| formula | space group | case | method | remark | enthalpy relative to the octahedral (1T) structure [meV/atom] |
|---|---|---|---|---|---|
| HfSe2 | P63/mmc | at 2 GPa | PBE | doubtful: it includes the strain energy of another functional's geometry | 172.5 |
| TiSe2 (titanium(IV) selenide) | P6_3/mmc | at p = 2 GPa | LDA | - | 147.6 |
| PdSe2 (palladium diselenide) | P6_3/mmc | at p = 3 GPa | AM05 | doubtful: it includes the strain energy of another functional's geometry | 265.6 |